| Formula | Case | Method | Remark | Result |
|---|---|---|---|---|
| cubic gallium(III) arsenide | Znᵢ diffusion, path: the lowest for long-range travel, charge 0 | r2SCAN | a rival form or path lies close; this method missed its lab check | migration volume ΔV_m = ∂E_m/∂P 0.6 Å³; rate of change of the diffusion barrier with equibiaxial tensile strain in the (001) plane, lowest value over orientations -29 meV/%; biaxial strain sensitivity of the activation energy for migration, (001) plane, tension positive, signed maximum over orientations 49 meV/%; lower limit over orientations of the slope of hopping barrier versus tensile strain, uniaxial loading along [110] -21 meV/%; maximum strain derivative of the migration barrier over orientations, uniaxial stress along [110] (tensile strain positive) 31 meV/% |
| silicon-I | complex formed by substitutional Au and substitutional In (Au_Si–In_Si), charge +1, spin 1/2, about Cs symmetry, nucleus: Si with 4 Si at 2.33 to 2.36 Å, 6.19 Å from the atom with the most spin, mean of 2 alike | HSE06 | the isotropic part lacks core polarization | ²⁹Si Fermi contact term -6.02 MHz; ²⁹Si dipolar hyperfine coupling T (A∥ = a_iso + 2T) -3.90 MHz |